{"formula": "Ga6Te3SeS2", "case": "neutral Te-on-S antisite in a sheet, 36-atom cell, from the pure elements", "xc": "PBEsol", "defect formation energy [eV]": 0.45}
{"formula": "calcium molybdenum oxide(001) surface", "sg": "I41/a", "case": "8.3 Å film", "xc": "LDA", "mean distance to the nearest neighbour [Å]": 1.858, "distance between the film's outermost nuclei [Å]": 7.315, "shortest distance between two atoms [Å]": 1.742}
{"formula": "Mg-Cd-Cu compound Mg3CdCu8", "sg": "P-4m2", "xc": "MACE-MPA-0 (machine-learned potential)", "transverse speed of sound in a polycrystal [km/s]": 2.449, "elastic Debye temperature [K]": 333.1}
{"formula": "scandium indium nitride (Sc3In2N5)", "sg": "R-3m", "case": "neutral missing Sc atom (VSc) (site 2 of 2), 30-atom cell", "xc": "PBEsol", "mean outward shift of the defect site's first shell of neighbours [Å]": 0.156, "largest shift of a host atom [Å]": 0.171}
{"formula": "Pb5S3Se2(010) surface", "sg": "Immm", "case": "9.2 Å film", "xc": "PET-MAD-S 1.6 (machine-learned potential)", "surface energy [J/m²]": 0.31}
{"formula": "Hf2Sn2Te3SSe4", "sg": "P1", "xc": "PET-OMat-S (machine-learned potential)", "volume [Å³ per atom]": 36.8}
{"formula": "wurtzite zinc monoxide(10-10) surface", "case": "11.4 Å film", "xc": "PBE+D4", "remark": "doubtful: it includes the strain energy of another functional's geometry", "surface energy [J/m²]": 1.11}
{"formula": "calcium boride(110) surface", "sg": "Pm-3m", "case": "11.7 Å film", "experimental value": "CaB6 (Pm-3m): work function 2.9 eV (thermionic emission)", "xc": "PBE", "work function [eV]": 5.08}